DFT results

r²SCAN predicts that Mn4 N5 Sc1 (space group R-3m, No. 166) has a max. atomic moment of 3.40 Bohr magnetons, a μ0M of 0.00 T, a spin polarization ratio at the Fermi energy (absolute value) of 0.00 % and a min(E_non-FM) − EFM of -90 meV per magnetic atom.
r²SCAN predicts that Li11 O16 Ti5 (space group P-1, No. 2) (remark: the magnetic order is undecided) has a max. atomic moment of 0.71 Bohr magnetons, a μ0M of 0.04 T and a min(E_non-FM) − EFM of 0.0 meV per magnetic atom.
r2SCAN+U predicts that Ni1 O4 Sc2 (space group P4122, No. 91) has a max. atomic moment of 1.70 Bohr magnetons, a μ0M of 0.00 T and a min(E_non-FM) − EFM of -1 meV per magnetic atom.
r2SCAN+rVV10 predicts that (H3O)8HgSn3Cl24·32H2O (space group P-1, No. 2) (remark: the magnetic order is undecided) has a max. atomic moment of 0.31 Bohr magnetons and a μ0M of 0.01 T.
r²SCAN gives Ac2 Ir2 O7 (space group Fd-3m, No. 227) (remark: the magnetic order is undecided) a max. atomic moment of 0.36 Bohr magnetons, a μ0M of 0.00 T, a spin polarization ratio at the Fermi energy (absolute value) of 0.00 % and a min(E_non-FM) − EFM of -2 meV per magnetic atom.
r²SCAN gives Ni5 O19 Sr10 (space group C2/m, No. 12) a max. atomic moment of 0.61 Bohr magnetons, a μ0M of 0.00 T and a min(E_non-FM) − EFM of -10 meV per magnetic atom.
r²SCAN gives Co4Ga3Al (space group I4/mmm) a max. atomic moment of 0.67 Bohr magnetons, a μ0M of 0.00 T, a spin polarization ratio at the Fermi energy (absolute value) of 0.00 % and a min(E_non-FM) − EFM of -37 meV per magnetic atom.
r²SCAN gives Mn4Co5Ga (space group P4/mmm) a max. atomic moment of 3.15 Bohr magnetons, a μ0M of 0.00 T, a spin polarization ratio at the Fermi energy (absolute value) of 0.00 % and a min(E_non-FM) − EFM of -6 meV per magnetic atom.
r²SCAN predicts that Al3 Ca1 Fe2 (space group P6/mmm, No. 191) has a max. atomic moment of 2.49 Bohr magnetons, a μ0M of 0.00 T, a spin polarization ratio at the Fermi energy (absolute value) of 0.00 % and a min(E_non-FM) − EFM of -14 meV per magnetic atom.
r²SCAN gives CuMnS2 (space group R3m) (remark: the magnetic order is undecided) a max. atomic moment of 3.91 Bohr magnetons, a μ0M of 0.68 T, a spin polarization ratio at the Fermi energy (absolute value) of 99 % and a min(E_non-FM) − EFM of 1 meV per magnetic atom.
r²SCAN gives B3 Hf2 Pb3 Zr2 (space group P3m1, No. 156) (remark: the magnetic order is undecided) a max. atomic moment of 0.08 Bohr magnetons, a μ0M of 0.03 T and a spin polarization ratio at the Fermi energy (absolute value) of 22 %.
r²SCAN gives RbCuGaSb2O8 (space group P42/m) a max. atomic moment of 0.70 Bohr magnetons, a μ0M of 0.00 T and a min(E_non-FM) − EFM of -2 meV per magnetic atom.
PBEsol predicts that BaIrSi (space group P4/nmm) (remark: the magnetic order is undecided) has a max. atomic moment of 0.03 Bohr magnetons, a μ0M of 0.03 T and a spin polarization ratio at the Fermi energy (absolute value) of 32 %.
r²SCAN predicts that C4 Cr1 Ta3 (space group R-3m, No. 166) (remark: the magnetic order is undecided) has a max. atomic moment of 2.18 Bohr magnetons, a μ0M of 0.32 T, a spin polarization ratio at the Fermi energy (absolute value) of 10 % and a min(E_non-FM) − EFM of 4 meV per magnetic atom.
r2SCAN+rVV10 gives Mn1 S36 W17 (space group Amm2, No. 38) (remark: the magnetic order is undecided) a max. atomic moment of 1.75 Bohr magnetons and a μ0M of 0.01 T.
When Fe3Ga (Fm-3m) is measured, the ordered moment is 1.5 μB (for Fe, 298 K, site A). r²SCAN gives L12 Fe3Ga a max. atomic moment of 2.60 Bohr magnetons, a μ0M of 1.75 T, a spin polarization ratio at the Fermi energy (absolute value) of 48 % and a min(E_non-FM) − EFM of 155 meV per magnetic atom.